Computed values

[r2SCAN+rVV10] GeSbTe3 in No. 160, +4.5% biaxial strain parallel to (0001), zero out-of-plane strain: average nearest-neighbor distance = 2.979 Å, distance from germanium to the closest atom in its first coordination shell = 2.858 Å, longest Ge–X distance (X = first-shell neighbor) = 3.206 Å
[rev-vdW-DF2] HfVBr6 in P-31m, spins 120° spiral: average nearest-neighbor distance = 2.609 Å
[HSE06+D3] ordered GaTe0.25S0.75 in No. 6, [100], [010] shear strain component = +1.12%: average nearest-neighbor distance = 2.376 Å, distance from tellurium to the closest atom in its first coordination shell = 2.592 Å, longest Te–X distance (X = first-shell neighbor) = 2.611 Å
[PBEsol] YbAs in Fm-3m (remark: doubtful): average nearest-neighbor distance = 2.821 Å, lattice parameter a = 5.642 Å, average distance from the Yb site to its 6 nearest neighbors = 2.821 Å; vs experiment: a = 5.698 Å (NaCl type)